DFT results

1. CuBiMo2O8 in P1, neutral Bi antisite on the Mo site (5-fold site), calculated in a cell of 36 atoms: WC net spin moment of the cell 1 μB, largest spin moment on one atom 0.442 μB
2. RuNbO4 in P-421m: GGA-PBEsol elastic constant C33 398.1 GPa, elastic constant C44 109.8 GPa, Poisson's ratio (Hill average) 0.322, longitudinal speed of sound in a polycrystal 8.001 km/s, transverse speed of sound in a polycrystal 4.102 km/s, elastic Debye temperature 616.3 K
3. Zr2SnPtSe8 in P3m1, neutral Se vacancy (site 1 of 8), calculated in a cell of 36 atoms: r2SCAN+D3(BJ)-ATM calculated gap between filled and empty levels 0.000 eV
4. Pd2Ni in I4/mmm, (001) surface, 21.8 Å slab: WC (remark: doubtful: it includes the strain energy of another functional's geometry) surface energy 1.8 J/m²